Crystal & Space group & Functional & Result \\
\hline
Ga3MgBa & Cmcm & r2SCAN meta-GGA & ⟨V_Bader⟩(Ba) 27.4 Å3; ⟨V_Bader⟩(Mg) 10.2 Å3; ⟨V_Bader⟩(Ga) 30.0 Å3 \\
SnMnRb2Se4 & Fddd & r²SCAN+rVV10 & ⟨V_Bader⟩(Rb) 30.3 Å3; ⟨V_Bader⟩(Mn) 15.5 Å3; ⟨V_Bader⟩(Sn) 20.4 Å3; ⟨V_Bader⟩(Se) 40.9 Å3 \\
Ga9CuSc2 & P4/mmm & r2SCAN meta-GGA & ⟨V_Bader⟩(Sc) 11.4 Å3; ⟨V_Bader⟩(Cu) 13.6 Å3; ⟨V_Bader⟩(Ga) 17.9 Å3 \\
Zn3Ni2Zr2 & C2/m & r2SCAN meta-GGA & ⟨V_Bader⟩(Zr) 14.8 Å3; ⟨V_Bader⟩(Ni) 16.0 Å3; ⟨V_Bader⟩(Zn) 14.9 Å3 \\